Calculated properties

Crystal & Symmetry & Case & Method & Remark & Result \\
\hline
bare ($\bar{1}$11) surface of monoclinic ZrO$_2$ & - & surface O atom (bonded to 3 Zr, and to Hf of the adsorbate; 0.8 Å below the adsorbate-free surface's top heavy atom) beside the adsorbed product of the step Hf(NMe2)3* → Hf(NMe2)2* + NMe2* (earlier: Hf(NMe2)4 dissociates at its bond to NMe2), adsorbed at an areal density of 0.75/nm² & HSE06 ΔSCF on r²SCAN+rVV10 geometries & its lab check passed, but had no case like this; the product may have lower forms & binding energy E$_b$ of the oxygen 1s level with respect to the vacuum level of the surface without adsorbates (calibrated to one measured line) 535.61 eV; O 1s CLS relative to the substrate component 0.43 eV \\
α-cristobalite SiO$_2$(101) with a single-silanol density of 4.9 nm⁻² & - & band of the Mo-S stretch of SH bonded to Mo (mixed with the Mo-Cl stretch of Cl bonded to Mo; one mode per cell) at the reacting site after the step O-MoCl4* + H2S → O-MoCl3(SH)* + HCl (earlier: MoCl5 binds at O-H and loses Cl as HCl), simulation cell of 1.6 nm² & DFT (PBEsol) & the product may have lower forms & mean internuclear distance r of the bonds taking part in the stretch 2.270 Å \\
dissociation of adsorbed CH$_3$CH(CH$_3$)OH to adsorbed CH$_3$C(CH$_3$)OH and H on Mo(110) with 2.3 preadsorbed acetylacetonate ligands per nm² & - & 1.75 nm² cell, acac: acetylacetonate & rev-vdW-DF2 & the layer has a lower arrangement that the search missed; the barrier may be too high, as the path starts above the reactants' lowest state & C–H distance in the transition state, breaking bond 1.50 Å; imaginary frequency of the transition state (magnitude, rigid slab) 1046 cm^-1; net Bader charge of the adsorbate at the transition state -0.38 e; ΔZPE‡ (forward) -0.21 eV \\
HfZrO4 & Pc & La on Zr's site next to Sr on Hf's site, polar orthorhombic phase, Hf and Zr in alternate (001) planes, charge 0, spin 1/2, about C1 symmetry, nucleus: Zr with 7 O at 2.11 to 2.19 Å, 2.14 Å from the atom with the most spin & PBEsol on HSE06 geometries & the defect's images may have set the spin's place; the isotropic part is numerically unsure by about 3 MHz; the isotropic part lacks core polarization & a$_{iso}$(⁹¹Zr) 7.60 MHz \\